Crystal & Symmetry & System & Theory & Remark & ¹³⁹La isotropic hyperfine coupling constant [MHz] & Anisotropic ¹³⁹La hyperfine coupling constant b (A∥ = a + 2b) [MHz] \\
\hline
hexagonal La2O3 & P-3m1 & Co on La's site, charge +3, spin 5/2, about Cs symmetry, nucleus: La with 6 O at 2.33 to 2.63 Å, 3.56 Å from the atom with the most spin & PBEsol on HSE06 geometries & hardly checked against measurements for such a metal; a lower, rearranged state exists; not a gapped ground state in this method; the isotropic part lacks core polarization & 2.34 & 1.91 \\